compound; space group; system; theory; result
cubic elemental silicon; Fd-3m; in shear on (111) along [1-10], other stresses relaxed; DFT (r2SCAN); "relative volume change at 1.4% shear strain 0.0 %; relative volume change at 3.5% shear strain 0.0 %; relative volume change at 7% shear strain -0.1 %; relative volume change at 10.5% shear strain -0.3 %; relative volume change at 14% shear strain -0.5 %; relative volume change at 17.5% shear strain -1.0 %"
AlN; P63mc; ordered alloy with Ga on 1 of 2 Al sites, wurtzite structure, neutral AlGaN2 cell of symmetry P3m1, Ga fills whole (0001) planes, in tension along [0001], other stresses relaxed; DFT (r2SCAN); "volume change at 15% tensile strain 12.3 %; volume change at 16.2% tensile strain 13.6 %; volume change at 17.5% tensile strain 15.2 %"
indium monophosphide; F-43m; periodically ordered alloy containing 1 Ga_In per 8 In lattice sites, neutral In7GaP8 cell of symmetry F-43m, in shear on (111) along [11-2], other stresses relaxed; DFT (r2SCAN); "relative volume change at 1.4% shear strain 0.0 %; relative volume change at 3.5% shear strain 0.0 %; relative volume change at 7% shear strain -0.1 %; relative volume change at 10.5% shear strain -0.3 %; relative volume change at 14% shear strain -0.6 %; relative volume change at 17.5% shear strain -0.9 %"
GaN; P63mc; ordered alloy with Be on 1 of 8 Ga sites, wurtzite structure, neutral Ga7BeN8 cell of symmetry P3m1, in tension along [0001], other stresses relaxed; DFT (r2SCAN); "volume change at 9.7% tensile strain 6.6 %; volume change at 10% tensile strain 7.6 %; volume change at 12.5% tensile strain 10.0 %"
cubic gallium monoarsenide; F-43m; in shear on (111) along [11-2], other stresses relaxed; DFT (r2SCAN); "relative volume change at 1.4% shear strain 0.0 %; relative volume change at 3.5% shear strain 0.0 %; relative volume change at 7% shear strain -0.1 %; relative volume change at 10.5% shear strain -0.2 %; relative volume change at 14% shear strain -0.3 %; relative volume change at 17.5% shear strain -0.5 %"